First-principles data

* BiSbScFeO6 in R3: SCAN (remark: doubtful: it includes the strain energy of another functional's geometry) energy relative to the composition-weighted average of Bi2ScFeO6 and Sb2ScFeO6 in their R3 forms 9.645 meV per atom